compound; system; functional; remark; harmonic wavenumber [cm-1]
α-cristobalite SiO2(101) with a single-silanol density of 4.9 nm⁻²; "band of the bend of OH bonded to Si (the higher in wavenumber of 2 such; one mode per cell) at the reacting site after the step O-H* + Hf(MeCp)2Me(OMe) → O-Hf(MeCp)Me(OMe)* + MeCpH, computational cell 1.6 nm² in area"; DFT (PBEsol); "such values missed their lab check in r2SCAN+rVV10; the product may have lower forms"; 1093